Simulation summary

| crystal | symmetry | system | theory | remark | result |
|---|---|---|---|---|---|
| Hf3SnO8 | P-43m, cubic | - | DFT (PBEsol) | - | ΔEf -3.15 eV per atom |
| thortveitite-type scandium disilicate | - | +1.5% equibiaxial strain in (100) | r2SCAN meta-GGA | - | d_max from O to its first coordination shell 1.641 Å; ε⊥ (normal to the (100) plane) -1.218 % |
| Ga3BN2P2 | P-4m2 | - | OFR2 | - | theoretical lowest direct band-gap energy E_dir 0.304 eV |
| CaPtH4 | Immm | - | OFR2 | - | CBM effective mass 0.25 mₑ |
| MgVO3 | Cmcm, orthorhombic | - | DFT (PBEsol) | - | maximum site-projected spin moment 0.754 μB |
| BaPt3O6 | Cmmm, orthorhombic | - | DFT (PBEsol) | - | elastic-constant Debye temperature TD 315.7 K |
| Sr2ZnO2I2 | C2/m | - | DFT-LDA | doubtful: it includes the strain energy of another functional's geometry | ΔEf -2.29 eV per atom |
| plattnerite (lead(IV) oxide) | - | - | vdW-DF3-opt2 | - | lowest optical-branch frequency at the BZ center (negative for an imaginary mode) -45.78 cm^-1 |
| Y2NiPtC | P4/mmm, tetragonal | - | HSE06 hybrid DFT | - | lowest optical-branch frequency at the BZ center (negative for an imaginary mode) 24.44 cm^-1 |
| KGaSSe | C2/m, monoclinic | - | r²SCAN+rVV10 | doubtful | orientationally averaged effective hole mass (harmonic average) 0.482 mₑ |
| In3Ga3Sb5As | P3m1, trigonal | - | DFT (PBEsol) | without LO-TO splitting | highest optical phonon frequency at Γ 212 cm^-1 |
| YTlSSe | P-6m2, hexagonal | ε_[0001] = -2.4%, uniaxial | HSE06 hybrid DFT | - | volume per atom 27.4 Å³/atom |
| NbPt2 | Immm, orthorhombic | - | PBEsol+DMFT | - | largest paramagnetic-state d-shell local moment at long times 0.074 μB; maximum short-time (τ = 0) d-shell moment 1.717 μB; quasiparticle mass enhancement 1.057 |
| Pd3In | Pm-3m, cubic | +1.5% equibiaxial strain in (111) | MACE-MPA-0 (machine-learned potential) | - | lowest optical-branch frequency at the BZ center (negative for an imaginary mode) 93.96 cm^-1 |
| Al5Sb3O3 | Pmm2, orthorhombic | - | r2SCAN meta-GGA | without LO-TO splitting | highest optical phonon frequency at Γ 1082 cm^-1 |
| MgHgCdS3 | Imm2, orthorhombic | - | r2SCAN meta-GGA | - | lowest optical-branch frequency at the BZ center (negative for an imaginary mode) 32.25 cm^-1; ε∞ (isotropic average) 5.617; static refractive index n(0) averaged over directions 2.370 |